Computed values

At the DFT-r2SCAN level, MgZrGa (I4/mmm) shows an unscreened Drude ħω_p of 3.99 eV, a minimum principal-axis bare plasma energy ħω_p,min of 2.36 eV, a lowest plasmon energy ħω_pl of 14.87 eV, a solar absorptance αs (opaque) of 46 %, a daylight transmittance of a 10 nm film of 25 % and a width of the photon-energy range with hyperbolic dispersion of 0.00 eV.
According to r2SCAN+rVV10, Ba₂SbAs (Cm) has an elastic stiffness constant C46 of -4.7 GPa.
According to r2SCAN+rVV10 shifted to the HSE06 gap, PbSn3Br8 (R-3m) has a long-wavelength refractive index of 2.27, an optical permittivity ε_opt of 5.17, a refractive index at 589 nm of 2.41, a zero-frequency electronic birefringence Δn(0) of 0.081, a birefringence Δn at 589 nm of 0.085 and an Abbe's number of 12.
At the DFT-r2SCAN level, NbEuRa₂O₆ (Fm-3m) shows a mean atomic volume of 16 A^3/atom.
At the DFT-r2SCAN level, Ba₂P₆O₁₇ (P2₁) shows a mean atomic volume of 14 A^3/atom.
At the DFT-r2SCAN level, Ac₂Ge₂O₇ (P1) shows an E_form of -2.8 eV/atom.
According to DFT-r2SCAN, SnPt₈Rh₂ (C2/m) has a Rh 4d projected DOS at the Fermi level (states/eV per Rh atom) of 1.68, a Pt 5d projected DOS at the Fermi level (states/eV per Pt atom) of 0.93, a Sn 5s projected DOS at the Fermi level (states/eV per Sn atom) of 0.071 and a Sn 5p projected DOS at the Fermi level (states/eV per Sn atom) of 0.13.
At the DFT-r2SCAN level, CuMgY (P-62m) shows a mean Bader basin volume V_Bader of Y of 18.4 Å^3, a mean Bader basin volume V_Bader of Mg of 9.2 Å^3 and a mean Bader basin volume V_Bader of Cu of 36.4 Å^3.
At the DFT-r2SCAN level, V₄Bi₆SrO₂₀ (P-1) shows a Pugh's ratio B/G of 1.64, a compressional wave velocity of 3.68 km/s, a shear wave velocity of 2.13 km/s, an average sound speed v_avg of 2.37 km/s, a Debye temperature of 286 K and a κph,min of 0.73 W/m-K.
At the r2SCAN+U+rVV10 level, C₁₂H₄₄Cl₂MnN₈O₁₀ (P-1) shows a magnetization M of 0.1 μ_B/atom.
At the DFT-r2SCAN level, SrCa2YS4 (P2/m) shows an average Bader charge of Sr of 1.45 e, an average Bader charge of Ca of 1.48 e, an average Bader charge of Y of 1.88 e and an average Bader charge of S of -1.57 e.
According to DFT-r2SCAN, TiRh4Zn2Sn (P4/mmm) has a NN Rh–Zn separation of 2.64 Å, a NN Ti–Rh separation of 2.64 Å and a NN Rh–Sn separation of 2.67 Å.
According to r2SCAN+U shifted to the HSE06 gap, CrV₂P₃O₁₂ (C2/c) has a calculated E_onset − Eg of 0.05 eV, a direct-transition absorption onset at α = 10 × 10⁴ cm⁻¹ of 3.87 eV, an α_dir(589 nm) of 0.00 per μm and an ideal solar cell efficiency η (thickness L = 0.5 μm, direct absorption) of 11.5 %.
At the DFT-r2SCAN level, BaRhPdSn2 (P4/nmm) shows an elastic stiffness constant C11 of 124 GPa, an elastic stiffness constant C12 of 51.9 GPa, an elastic stiffness constant C13 of 67.1 GPa, an elastic stiffness constant C33 of 96.2 GPa, an elastic stiffness constant C44 of 39.3 GPa and an elastic stiffness constant C66 of 31.5 GPa.
At the r2SCAN+U level, RhCuLi₂F₈ (Cmmm) shows an average Bader charge of Li of 0.93 e, an average Bader charge of Cu of 1.45 e, an average Bader charge of Rh of 2.03 e and an average Bader charge of F of -0.67 e.
At the r2SCAN+U level, Y2CrO5 (Pnma) shows an average Bader charge of Y of 2.26 e, an average Bader charge of Cr of 2.02 e and an average Bader charge of O of -1.31 e.
At the DFT-r2SCAN level, NiIrGa (Cm) shows an electron occupation of the 3d subshell per nickel atom of 8.8, a normalized first moment of the occupied Ni 3d projected density of states about EF of -1.98 eV, an electron occupation of the 5d subshell per iridium atom of 8.1, a normalized first moment of the occupied Ir 5d projected density of states about EF of -3.06 eV, an electron occupation of the 4s subshell per gallium atom of 1.1 and a normalized first moment of the occupied Ga 4s projected density of states about EF of -7.85 eV.
At the DFT-r2SCAN level, Al₅Mn (P6₃22) shows a N(EF) of 0.39 per eV per atom.
At the r2SCAN+rVV10 level, Cs2Nd2PaSe6 (C2/m) shows an electron effective mass at 18° from the normal to the bc plane of 1.1 m₀, a b-axis electron effective mass of 1.3 m₀ and a me* (18° from [001]) of 1.8 m₀.
At the DFT-r2SCAN level, InAu₄Ti (Pmmm) shows an interband ε2 at 0.5 eV of 65, an interband ε2 at 0.75 eV of 52, an interband ε2 at 1 eV of 49, an interband ε2 at 1.25 eV of 38, an interband ε2 at 1.5 eV of 29 and an interband ε2 at 2 eV of 21.
At the DFT-r2SCAN level, NiIrB (F-43m) shows a N(EF) of 0.59 per eV per atom.
At the DFT-r2SCAN level, Sn₇Ru₂Ba₃ (Cmmm) shows an E_form of -0.4 eV/atom.
According to DFT-r2SCAN, BiPd₉Sb₂ (P4/mmm) has a worst-axis ρ0λ of 12.1 ×10⁻¹⁶ Ω m².
According to r2SCAN+rVV10 shifted to the HSE06 gap, DyNa₃Br₆ (R3) (remark: 4f levels left out) has a direct-transition absorption onset at α = 1 × 10⁴ cm⁻¹ of 5.88 eV, a calculated E_onset − Eg of 0.13 eV, a direct-transition absorption onset at α = 10 × 10⁴ cm⁻¹ of 5.93 eV, an α_dir(589 nm) of 0.00 per μm and an ideal solar cell efficiency η (thickness L = 0.5 μm, direct absorption) of 0.0 %.
According to DFT-r2SCAN, ScO (P6₃/mmc) has a L* (CIELAB colour) of 76, a CIELAB a* of -1, a b* (CIELAB color) of 8 and a CIELAB chroma C* of 8.
According to DFT-r2SCAN, AlGa₃Zr₃ (C2/m) has a mean atomic volume of 19 A^3/atom.
At the r2SCAN+rVV10 level, LiCO2Br (Pmmn) shows an E_form of -1.5 eV/atom.
At the r2SCAN+rVV10 level, Bi₅Ba₈F (I-4) shows an E_form of -1.4 eV/atom.
At the r2SCAN+rVV10 level, Bi₄RhLa₂ (P-4m2) (remark: metallic, and in good metals electrons carry most of the heat) shows a Pugh's ratio B/G of 3.01, a compressional wave velocity of 3.02 km/s, a shear wave velocity of 1.45 km/s, an average sound speed v_avg of 1.63 km/s, a Debye temperature of 156 K and a κph,min of 0.34 W/m-K.
According to DFT-r2SCAN, SrGe₂S₅ (Fd-3m) has a r2SCAN Eg w/o SOC of 2.58 eV.
According to DFT-r2SCAN, NiLa₂Sr (R3m) has a width of the photon-energy range with hyperbolic dispersion of 0.00 eV and an average interband ε₂ between 800 and 2500 nm of 34.
According to DFT-r2SCAN, ZnTa₄Si (I422) has a Ta 5d projected DOS at the Fermi level (states/eV per Ta atom) of 0.66, a Zn 3d projected DOS at the Fermi level (states/eV per Zn atom) of 0.032 and a Si 3p projected DOS at the Fermi level (states/eV per Si atom) of 0.074.